Simulation summary

hydroxylated (1̄11) surface of monoclinic ZrO₂ with 4.5 bridging OH groups per nm², surface Zr atom (bonded to 6 O, and to N of the adsorbate; 1.6 Å below the adsorbate-free surface's top heavy atom) beside intact adsorbed 1,2,4-triazole, surface concentration Γ = 0.75 nm⁻² | r2SCAN+rVV10 | shortest bond length Zr-O: 2.05 Å | longest bond length Zr-O: 2.34 Å | bond length Zr-N (to the adsorbate): 2.42 Å